Calculated properties

| formula | symmetry | case | theory | remark | result |
|---|---|---|---|---|---|
| one Cr atom on free-standing pristine monolayer 1H-MoS<sub>2</sub>, at 6% biaxial tension | - | saddle-point geometry for through-sheet diffusion | r2SCAN+rVV10 | - | perpendicular distance from the mid-plane of the sheet 1.35 Å; Bader charge on the Cr atom 0.98 e; Hirshfeld atomic spin moment, Cr 3.10 μ_B; spin moment of the whole cell (N↑ − N↓) 2 μ_B; shortest Cr–S distance d<sub>min</sub> 2.21 Å; shortest Cr–Mo distance d<sub>min</sub> 2.50 Å |
| amorphous CaMgSi2O6 | - | one He atom, at one cell's bottleneck, in a ring of 2 Mg, 3 Si and 5 O atoms, centred 1.86 Å from the nearest atom of the undisturbed glass, closest contact He to O 2.12 Å | rev-vdW-DF2 on r2SCAN+rVV10 geometries | not checked against measurements; a learned potential made the glass | permeation energy barrier ΔE<sub>perm</sub> (top of the easiest pathway through the glass, with the free gas as zero) 1.09 eV; E<sub>TS</sub> − E<sub>min</sub> for diffusion (TS: highest point of the easiest path through the glass, min: lowest-energy site) 0.95 eV |
| initially bare TiN(100), after 5.6 exchanges per nm² of N for O | - | one impact of a neutral 25 eV Ar atom, θ = 0°, aim point 0.1 Å from the topmost Ti, impact parameter 0.10 Å to an Ti 0.2 Å below the top and 1.94 Å to an N at the top, T = 0 K, depth positive below the host's top atom, negative above | r2SCAN molecular dynamics | one trajectory, not a mean | distance from the impinging particle to its closest neighbor after 1.2 fs of simulation time 4.26 Å; distance from the impinging particle to its closest neighbor after 7.1 fs of simulation time 3.61 Å; distance from the impinging particle to its closest neighbor after 13 fs of simulation time 2.96 Å; distance from the impinging particle to its closest neighbor after 18.9 fs of simulation time 2.31 Å; distance from the impinging particle to its closest neighbor after 24.9 fs of simulation time 1.72 Å; distance from the impinging particle to its closest neighbor after 28.7 fs of simulation time 1.52 Å |
| gaseous PbS2 | - | name: lead disulfide | G0W0@ωB97X-D3(BJ)//ωB97X-D3(BJ) | - | ionization energy of occupied level 1, counted from the highest, degenerate levels grouped 9.5 eV |
| BAs | F-43m | under (110)[1-10] shear, all other stress components relaxed | r2SCAN | - | strain along the plane normal under 21% shear -1.5 %; strain along the plane normal under 24.5% shear -2.1 %; strain along the plane normal under 28% shear -3.0 %; strain along the plane normal under 31.5% shear -3.9 %; strain along the plane normal under 35% shear -4.9 %; strain along the plane normal under 38.5% shear -5.9 % |
| amorphous oxide of In and Ga in the atomic ratio 3:1 | - | Ga atom (bonded to 5 O; 3.92 Å from the defect) at an O vacancy (charge +2; the missing O was bonded to 2 In and 1 Ga; nearest metals In at 2.3 Å, Ga at 2.3 Å, In at 2.4 Å, Ga at 3.2 Å and In at 3.4 Å) | r2SCAN | not checked against measurements; a learned potential made the glass; includes a lasting rearrangement of the glass; without the cell's charged background, about 0.2 eV higher per unit of positive charge; with the core hole its sign may differ | initial-state chemical shift of the Ga 1s binding energy from its mean in the defect-free film 0.16 eV; Ga 1s binding energy shift without final-state effects, relative to the same atom in the absence of the defect 0.01 eV |
| free-standing (111)-cut slab of CaF₂-type CeO<sub>2</sub> (Fm-3m) containing 5 cation planes | - | 2 N substituted for 3 O, 1× per 51 Å² surface cell on each side | r2SCAN+rVV10 | not checked against measurements; the k-mesh can miss a band edge | electron affinity from the bulk CBM, averaged over both surfaces 3.54 eV |
| ordered Hf<sub>0.5</sub>Zr<sub>0.5</sub>O<sub>2</sub> | Pc | Pt dopant on a Hf site (Pt<sub>Hf</sub>), polar orthorhombic phase, Hf and Zr in alternate (001) planes, charge -1, spin 1/2, about C1 symmetry, nucleus: Pt with 5 O at 2.02 to 2.20 Å, part of the defect and with the most spin | DD-PBE0 on HSE06 geometries | transition-metal guests' couplings missed their lab check; the orbital term is left out, and may be large | b(¹⁹⁵Pt) (A<sub>∥</sub> = a<sub>iso</sub> + 2b) 233 MHz |
| gas-phase dissociative electron attachment e⁻ + SiF(OMe)3 → Si(OMe)3⁻ + F | - | - | CCSD(T)//ωB97X-D3(BJ) | not checked against measurements | thermochemical onset at 0 K 5.68 eV |
| Al<sub>2</sub>O<sub>3</sub>/GaN(0001) | - | Al atom (bonded to 1 H at 1.67 Å and 4 O at 1.82 to 1.93 Å; bonded to the added H; 2.0 Å into the amorphous Al2O3 from the interface at the Ga face (0001) of GaN) at an O vacancy with added 2 H (charge 0; 0.7 Å into the amorphous Al2O3 from the interface at the Ga face (0001) of GaN) in a stack | PBEsol ΔSCF on HSE06 geometries | atoms' shifts narrowly missed their lab check; one small model of the interface; the glass has partly ordered; the frozen core made Al's shifts 12% off in test molecules | ΔE<sub>B</sub>(Al 2p) referenced to the average line position inside the a-Al<sub>2</sub>O<sub>3</sub> layer without the defect -0.47 eV; initial-state component of the Al 2p binding-energy shift, referenced to the average peak position inside the pristine a-Al<sub>2</sub>O<sub>3</sub> -0.13 eV; final-state shift ΔE<sub>FS</sub>(Al 2p) vs. the mean line inside a-Al<sub>2</sub>O<sub>3</sub> without the defect -0.34 eV |
| polar orthorhombic (Pca21) ZrO2 with N on 3.12% of the anion sites and Cl on 3.12% of the anion sites | - | stress-free, Zr32O60N2Cl2 cell, lowest unconstrained path found for polarization reversal in 32 formula units | r2SCAN | not checked against measurements | ferroelectric switching barrier 48.2 meV per formula unit |
| OH/H-terminated Si<sub>0.5</sub>Ge<sub>0.5</sub>(100) (OH on Si and H on Ge in each dimer, alternating sides of the row) | - | etch step (*GeH)(*Si)2Si(OH) + H2O(g) + H2O(g) → (*GeH)(*Si)Si(OH)2 + *SiH + H2O(g) (H2O breaking the Si-Si back bond, with a second H2O as the proton's relay), Si site with initial bond lengths Si–O 1.66 Å, Si–Si 2.35 and 2.36 Å, Si–Ge 2.47 Å, cleavage of the 2.36 Å bond, 1.22 nm² surface cell | r2SCAN+rVV10 | one random arrangement of the alloy | change in zero-point energy from the adsorbed reactant to the transition state -0.10 eV; zero-point vibrational energy (ZPVE) contribution to the transition state energy relative to isolated reactants 0.09 eV; ZPE correction to the coadsorption energy of both molecules before reaction 0.20 eV; ZPVE term in ΔE<sub>r</sub> (sep. reactants → sep. products) 0.04 eV |